| compound | space group | functional | remark | net magnetic moment μ [μB per atom] |
|---|---|---|---|---|
| Ba2TaAs3 | Cmcm | r2SCAN+rVV10 | - | 0.00 |
| Li3Ga4Se8 | P-4 | r2SCAN+rVV10 | the magnetic order is undecided | 0.06 |
| Na2Sr7O8 | R-3m | r2SCAN+rVV10 | - | 0.00 |
| Hf3InPbB2N | R3m | r²SCAN | - | 0.00 |
| ScPt2Al | Fm-3m | r²SCAN | - | 0.00 |
| Cs6Ta3Ni3Zn4As10 | P-4m2 | r²SCAN | - | 0.00 |
| CoPt2O | C2/m | r²SCAN | - | 0.00 |
| Al4H6C3(BP4O16)(PO4) | P2_1 | HSE06 | - | 0.00 |
| CuSc5O8 | C2 | HSE06 | - | 0.00 |
| Sc17RuMo2SbO36 | P1 | r²SCAN | - | 0.00 |
| K5Pd7Sc5Te19 | Pm | r2SCAN+rVV10 | - | 0.00 |
| LiMg2GaTe4 | Pmn2_1 | r2SCAN+rVV10 | - | 0.00 |
| BaNi2Pt6HgSi8 | P1 | PBEsol | - | 0.00 |
| CsLiGa2Te2Se2 | P2 | r2SCAN+rVV10 | - | 0.00 |
| RhZr2Te6 | P-3m1 | r²SCAN | - | 0.00 |
| delafossite AgFeO2 | R-3m | r²SCAN | - | 0.00 |